## WN (tungsten mononitride) (space group Pm-3m, #221), solute Cd atoms, chemical potentials bounded by the elemental phases or spontaneous vacancy formation, competing compounds not considered
PBEsol on r2SCAN geometries results
remark: not checked against measurements
equilibrium activation energy of diffusion as an interstitial, from its most stable site (W-rich): 4.96 eV
equilibrium activation energy of diffusion as an interstitial, from its most stable site (N-rich): 6.06 eV

## IrSi (iridium monosilicide) (space group Pnma, #62), solute Pt atoms, chemical potentials bounded by the elemental phases or spontaneous vacancy formation, competing compounds not considered
optB86b-vdW on r2SCAN geometries results
remark: not checked against measurements
equilibrium activation energy of diffusion as an interstitial, from its most stable site (Ir-rich): 3.63 eV
equilibrium activation energy of diffusion as an interstitial, from its most stable site (Si-rich): 4.93 eV

## NbSi2 (niobium disilicide) (space group P6222, #180), solute Cu atoms, chemical potentials bounded by the elemental phases or spontaneous vacancy formation, competing compounds not considered
RPBE on r2SCAN geometries results
remark: not checked against measurements
equilibrium activation energy of diffusion as an interstitial, from its most stable site (Nb-rich): 3.31 eV
equilibrium activation energy of diffusion as an interstitial, from its most stable site (Si-rich): 2.52 eV

## WC (tungsten monocarbide) (space group P-6m2, #187), solute Sn atoms, chemical potentials bounded by the elemental phases or spontaneous vacancy formation, competing compounds not considered
RPBE on r2SCAN geometries results
remark: not checked against measurements
equilibrium activation energy of diffusion as an interstitial, from its most stable site (W-rich): 10.33 eV
equilibrium activation energy of diffusion as an interstitial, from its most stable site (C-rich): 10.73 eV

## Ta2N (tantalum heminitride) (space group P-31m, #162), solute Ge atoms, chemical potentials bounded by the elemental phases or spontaneous vacancy formation, competing compounds not considered
RPBE on r2SCAN geometries results
remark: not checked against measurements; a lower, disordered structure isn't counted; this route is in doubt
equilibrium activation energy of diffusion as an interstitial, from its most stable site (Ta-rich): 3.83 eV
equilibrium activation energy of diffusion as an interstitial, from its most stable site (N-rich): 5.00 eV

## TaN (tantalum mononitride) (space group P-6m2, #187), solute Be atoms, chemical potentials bounded by the elemental phases or spontaneous vacancy formation, competing compounds not considered
optB86b-vdW on r2SCAN geometries results
remark: not checked against measurements
equilibrium activation energy of diffusion as an interstitial, from its most stable site (Ta-rich): 4.21 eV
equilibrium activation energy of diffusion as an interstitial, from its most stable site (N-rich): 6.52 eV

## Ni2Si (dinickel silicide) (space group Pnma, #62), solute Cr atoms, chemical potentials bounded by the elemental phases or spontaneous vacancy formation, competing compounds not considered
optB86b-vdW on r2SCAN geometries results
remark: not checked against measurements
equilibrium activation energy of diffusion as an interstitial, from its most stable site (Ni-rich): 4.25 eV
equilibrium activation energy of diffusion as an interstitial, from its most stable site (Si-rich): 4.55 eV

## V2N (divanadium nitride) (space group P-31m, #162), solute Ag atoms, chemical potentials bounded by the elemental phases or spontaneous vacancy formation, competing compounds not considered
PBEsol on r2SCAN geometries results
remark: not checked against measurements
equilibrium activation energy of diffusion as an interstitial, from its most stable site (V-rich): 4.20 eV
equilibrium activation energy of diffusion as an interstitial, from its most stable site (N-rich): 5.88 eV

## Ti2N (dititanium nitride) (space group P42/mnm, #136), solute Rh atoms, chemical potentials bounded by the elemental phases or spontaneous vacancy formation, competing compounds not considered
PBEsol on r2SCAN geometries results
remark: not checked against measurements
equilibrium activation energy of diffusion as an interstitial, from its most stable site (Ti-rich): 1.94 eV
equilibrium activation energy of diffusion as an interstitial, from its most stable site (N-rich): 4.15 eV

## MoN (molybdenum mononitride) (space group Pnma, #62), solute Ta atoms, chemical potentials bounded by the elemental phases or spontaneous vacancy formation, competing compounds not considered
RPBE on r2SCAN geometries results
remark: not checked against measurements; the perfect host can distort, which makes this less sure; this route is in doubt
equilibrium activation energy of diffusion as an interstitial, from its most stable site (Mo-rich): 9.89 eV
equilibrium activation energy of diffusion as an interstitial, from its most stable site (N-rich): 10.33 eV

## Mo3Si (trimolybdenum silicide) (space group Pm-3n, #223), solute Ir atoms, chemical potentials bounded by the elemental phases or spontaneous vacancy formation, competing compounds not considered
r²SCAN results
remark: not checked against measurements
equilibrium activation energy of diffusion as an interstitial, from its most stable site (Mo-rich): 7.49 eV
equilibrium activation energy of diffusion as an interstitial, from its most stable site (Si-rich): 6.86 eV

## Ta (space group P42/mnm), dissolved Ir
PBEsol on r2SCAN geometries results
remark: the same calculation in r2SCAN missed its lab check
equilibrium activation energy of diffusion as an interstitial, from its most stable site: 4.52 eV